DFT results

Hf3MoN2 (No. 38) was studied in PET-OMat-S (machine-learned potential) (remark: without LO-TO splitting), where its top optical phonon equals 595 cm⁻¹. Within HSE06@PBE, LiNb2AgO6 (No. 155) is found to have a calculated band gap of 3.36 eV. Within PET-MAD-S 1.6 (machine-learned potential), NaSr2SiI (No. 99) is found to have a bulk modulus of 17 GPa. BaSrZr2O6 (No. 225) was studied in HSE06@PBE, where its calculated band gap equals 5.15 eV.